Within HSE, the oxygen vacancy with 2 adjacent Hf replaced by 2 La near the interface between amorphous HfO<sub>2</sub> and amorphous In<sub>2</sub>O<sub>3</sub> (1.0 Å into the amorphous HfO2 from interface 1) (remark: one site in one model; a lower structure may be missing; a hybrid's energy for a metal is a doubtful reference; not checked against measurements) is found to have a passivation reaction energy (negative if exothermic) exchanging atoms with double hcp La and hcp Hf (Fermi level at mid-gap of amorphous In2O3) of 5.45 eV.